First-principles data

formula  symmetry  case  method  remark  substitution energy [eV]
CaSnF6  Fm-3m  substitutional In on the Sn site, 1 in 4  vdW-DF  doubtful: it includes the strain energy of another functional's geometry  2.85